Calculated properties

tetragonal NiPdGe in P4/nmm, substitutional Pb impurity at the Ni site (PbNi), 1 of 8 replaced by DFT-HSE06 -> substitution energy E<sub>sub</sub> 4.7 eV
Ag7Al in Pmmm, Pb substituting for Ag (site 3 of 4), 1 in 28 by PET-OMAD-S (machine-learned potential) -> substitution energy E<sub>sub</sub> 0.6 eV